DFT results

1. rock salt MgS (No. 225): GW (G₀W₀@PBE) calculated smallest direct gap 5.196 eV
2. triclinic ordered Sr0.5Ca0.5Sn2O5 (No. 1): DFT (r2SCAN) calculated band gap 2.31 eV
3. cubic Cu3SrGe4O12 (No. 204): DFT (r2SCAN) largest spin moment on one atom 0.660 μB
4. ZrV2S (Cmcm): DFT (r2SCAN) volume 14.8 Å³ per atom
5. rhombohedral Pt3Se2 (No. 155): HSEsol calculated band gap 0.00 eV
6. monoclinic CoBaSeSO8 (No. 8), UUD spin structure: vdW-DF-cx+U net magnetic moment 0.08 μB per atom
7. rhombohedral Ru2MnMg (No. 166): hybrid DFT (HSE06) (remark: doubtful) formation energy 0.12 eV per atom
8. trigonal CaAt2 (No. 164), (0001)-plane biaxial strain: +2%: CAM-B3LYP calculated smallest direct gap 6.383 eV